First-principles data

compound; space group; case; theory; remark; maximum zone-center phonon frequency (no LO-TO splitting) [cm^-1]
tetragonal Ba2O6RuSr; #87; biaxially strained by -1.5% in the (001) plane; DFT-r2SCAN; "not the ground state; without LO-TO splitting"; 748
cubic Co2FeSi; #225; biaxially strained by +1.5% in the (001) plane; PET-OMat-S (machine-learned potential); without LO-TO splitting; 298
HgZn3Te4; P-43m; -; DFT-PBEsol; without LO-TO splitting; 178
2H-vanadium(IV) telluride; -; -; r²SCAN+D3(BJ); without LO-TO splitting; 301